Calculated properties

(100) tetragonal CoNi₄Pd₃ surface (I4/mmm, tetragonal), film thickness 5.5 Å / HSE06 hybrid DFT (remark: doubtful: the cells may be in different spin or electronic states, so their differences needn't come from the stated change) / WF 4.4 eV
orthorhombic Br₂IZr (Amm2, orthorhombic), neutral Zr-on-I antisite defect (Zr_I), 32-atom simulation cell, with respect to the elemental phases / r²SCAN+D3(BJ) / formation energy E_f 5.7 eV
orthorhombic MoTiZn₂Zr₂ (Cmmm, orthorhombic) / DFT (PBEsol) / polycrystalline P-wave velocity 5.140 km/s / transverse elastic wave velocity in the polycrystal 2.576 km/s / Debye temperature from elastic constants 334.7 K
monoclinic Cd₃S₄Se₂Zn₃ (C2, monoclinic) / r2SCAN meta-GGA / heat of formation -0.9 eV per atom
Ag2SnGeBr6 (R3), I substituting for Br (site 1 of 2), 1 in 18 / GW (G0W0@PBE) / calculated largest gap near E_F 3.592 eV / calculated electronic gap between occupied and empty levels 3.592 eV
Hf2VC3 (I4/mmm), (110) surface, 4.5 Å film / PBEsol+DMFT / highest long-lived on-site d-electron moment in the paramagnetic (PM) phase 0.170 μB / largest instantaneous d-shell magnetic moment 1.752 μB / mass enhancement m*/m 1.131
InGa3Se3S (Pm) / r²SCAN+D3(BJ) / cell volume per atom 25 Å3/atom
MgRuO4 (P2/c), (001) surface, 5.0 Å film / PBEsol+DMFT / highest long-lived on-site d-electron moment in the paramagnetic (PM) phase 1.337 μB / largest instantaneous d-shell magnetic moment 1.996 μB
tetragonal InPu (P4/mmm, tetragonal) / PET-OMat-S (machine-learned potential) / cell volume per atom 25 Å3/atom
Cu2TeSe3 (Cc), (010) surface, 5.7 Å film / TM / electron affinity 4.7 eV
tetragonal Br₅CdCs₃ (I4/mcm, tetragonal), Al atom occupying a Cd lattice site (Al_Cd), 1-in-4 replacement / HSE06 hybrid DFT / calculated largest gap near E_F 3.341 eV / calculated electronic gap between occupied and empty levels 0.745 eV / total spin magnetic moment of the cell 1 μB / largest local magnetic moment (spin contribution) 0.368 μB
RuCuZn2 (Fm-3m), (110) surface, 4.2 Å film / rev-vdW-DF2 / WF 4.5 eV
tetragonal ordered AgCl₀.₅Br₀.₅ (I4̄2d, tetragonal) / optPBE-vdW / cell volume per atom 30 Å3/atom
monoclinic Au₃La₃Ni₃SbSn₅ (P2, monoclinic), far configuration / DFT (PBEsol) (remark: doubtful: the reference from which the result counts may be unsound) / defect–defect interaction energy (negative if attractive) -0.001 eV
beta-OsP₄ / WC / calculated E_gap 1.2 eV [experiment: band gap = 0.6 eV (h, triclinic, powder, 450 to 500 K, thermal gap, twice the resistivity activation energy, resistivity vs temperature)]
(010) monoclinic AsHgSbSn₃ surface (P2₁/m, monoclinic), film thickness 6.1 Å / DFT (PBEsol) / WF 4.1 eV